According to DFT (r2SCAN), Ge(Rh) in rhodium aluminide (Pm-3m, #221) (element-rich limits at μ_i = μ_i(pure element) or where a vacancy formation energy reaches zero, other compounds neglected) (remark: not checked against measurements) has a defect formation energy of dissolved Ge, Rh-rich chemical potentials, bulk Ge reference of 3.83 eV and a defect formation energy of dissolved Ge, Al-rich chemical potentials, bulk Ge reference of 2.05 eV.
At the PBE0-D3(BJ)//ωB97X-D3(BJ) level, the gas-phase dissociation V(SiMe3)Cl3 → V(SiMe3)Cl2 + Cl (remark: not checked against measurements) shows a bond strength (BDE, 0 K) of 3.61 eV.
According to DFT-PBEsol, the band of the C-C stretch of CH3 bonded to C (mixed with the bend of OH bonded to two Al; twist of CH2 bonded to C and Ru; the higher in wavenumber of 2 such; one mode per cell) at the reacting site after the step Ru(dmbd)(CO)3 → Ru(dmbd)(CO)2* + CO (dmbd = 2,3-dimethylbutadiene) on (0001)-oriented α-Al2O3 with a hydroxylated surface (15.3 bridging OH sites/nm²) (computational cell 1.4 nm² in area) (remark: not checked against measurements; the product may have lower forms) has an out-of-plane IR intensity per cell of 0.1 km/mol.
At the HSE06 on r²SCAN+rVV10 geometries level, strontium-doped tetragonal ZrO2 (P42/nmc), 3.12% of cation sites, with O vacancies on 1.56% (compensating) plus 3.12% (uncompensated) of O sites (cell and ions relaxed to zero stress, single Zr31SrO61 SQS cell) (remark: the same calculation in r2SCAN+rVV10 missed its lab check) shows a total energy difference with respect to the polar Pca2_1 polymorph of 15.0 meV per formula unit.
At the PBEsol ΔSCF on r²SCAN geometries level, a Si(Hf)-Sc(Hf) pair in monoclinic hafnia (P21/c, #14) (charge -1, atom: O with 1 Si at 1.63 Å, 1 Hf at 2.04 Å and 1 Sc at 2.17 Å, 1.6 Å from the defect) (remark: such values missed their lab check) shows an O 1s BE shift referenced to the same crystallographic site in the pristine host of 0.56 eV and a ΔE_B(O 1s) relative to the perfect-crystal O site average of 0.33 eV.
At the transition-state theory on r²SCAN+rVV10 level, the reaction O-Mn(iPr-amd)* + H2S → O-Mn(SH)* + HiPr-amd (co-reactant's ligand exchange; following O-H* + Mn(iPr-amd)2 → O-Mn(iPr-amd)* + HiPr-amd; the grafted Mn is bonded to one O and one OH of the surface; iPr-amd = N,N'-diisopropylacetamidinato) on α-cristobalite SiO2(101) with 4.9 Q3 silanols (single Si-OH) per nm² (slab model with a 1.63 nm² lateral cell) (remark: this method missed its lab check on barriers; a barrierless path may exist; a lower path may exist; the products lie above the transition state) shows a log10 of the surface reaction rate constant in s⁻¹, starting from the adsorbed state, at 400 °C of 11.2.
At the r²SCAN ΔSCF on r²SCAN+rVV10 geometries level, a Si atom (bonded to N and H, and to 3 W of the surface) of intact adsorbed SiH3(NiPr2) on bare W(110) surface (adsorption density 0.88 nm⁻²) (remark: its lab check passed, but had no case like this; partly dissociated, with a bond stretched by over 18%; at best metastable, as a reacted form is lower) shows a Si 2p3/2 core-level binding energy relative to E_F (calibrated against one experimental peak) of 100.36 eV.
At the hybrid DFT (HSE06) level, Zn(La) in A-type lanthana (charge -2, spin 1/2, about Cs symmetry, nucleus: O with 1 Zn at 2.14 Å and 3 La at 2.40 to 2.43 Å, 2.14 Å from the atom with the most spin, mean of 3 alike) (remark: this charge is never the stable one) shows a smallest-magnitude principal value of the ¹⁷O hyperfine tensor of -49.4 MHz, a ¹⁷O A-tensor eigenvalue of intermediate magnitude of -49.5 MHz, an oxygen-17 hyperfine interaction tensor eigenvalue farthest from zero of -67.3 MHz and a core-polarization contribution to the ¹⁷O isotropic hyperfine coupling constant of 4.07 MHz.
According to rev-vdW-DF2, AlCl3* dissociation to AlCl2* and Cl* on the Al/Sc-terminated Al3Sc(111) surface with 10.3 preadsorbed Sc atoms per nm² (slab area 1.16 × 10⁻¹⁴ cm² per cell) (remark: this method missed its lab check on clean surfaces' barriers; the program warned about an electronic state; an adsorbed state may be short-lived; it may split as it lands; the surface itself rearranges) has an E_a from the adsorbed reactant of 0.19 eV.
At the hybrid DFT (HSE06) level, a H(i)-Ca(La) pair in rhombohedral LAO (lowest-energy configuration for each charge state) (remark: rough, as the host's stress is far from linear; not checked against measurements) shows a lowest eigenvalue of the elastic dipole tensor in charge state 0 (positive for lattice expansion) of -2.3 eV, a P_2 (q = 0), elastic dipole tensor eigenvalue with P_1 ≤ P_2 ≤ P_3 (positive for expansion) of 2.8 eV and a largest principal value of the elastic dipole tensor in charge state 0 (positive for lattice expansion) of 3.7 eV.
At the optB86b-vdW on r²SCAN geometries level, vacancy-assisted Mo migration in OsAl (Pm-3m, #221) (initial configuration Mo on Os site plus V(Os), ground-state pair has Mo shifted to the Al site) (remark: not checked against measurements; an upper bound; activation energies built on it missed their lab check) shows a migration barrier in all three dimensions of 2.99 eV and a highest transition-state energy among the impurity hops, referenced to the ground-state impurity–vacancy complex of 1.92 eV.
According to LDA on r²SCAN+rVV10 geometries, a substrate-free ZrO2 film 6 cation layers thick, cut parallel to the (111) plane of the monoclinic P21/c crystal (bare, 1 Ti_Zr per 49 Å² cell, dopants in the surface cation layer) (remark: not checked against measurements) has a dissolution energy of rutile TiO2 with displaced host cations forming monoclinic ZrO2 of 0.010 eV per Ti and a vacuum-level step change ΔΔE_vac (doped minus undoped, dopant side minus opposite side) of 0.28 eV.